First-principles data

Compound, Space group, Theory, Calculated minimum vertical gap between the valence and conduction bands [eV]
monoclinic VSc2O4, C2/m, r2SCAN+U, 2.01